DFT-PBEsol run on Pd2GaSb, (100) film, about 7 Å thick (on the ordered crystal's own axes), with Bi for the outermost Sb finished: calculated electronic band gap = 0.00 eV
DFT-PBEsol run on ZrTi2N3 (10-10) in P-3m1, 10.6 Å film finished: mean nearest-neighbour (NN) spacing = 2.040 Å, slab thickness d between the centres of the outermost atoms = 9.394 Å, shortest nearest-neighbor distance = 1.931 Å